Simulation summary

HSE predicts that IrAl4 (R-3m) has a calculated band gap of 0.00 eV.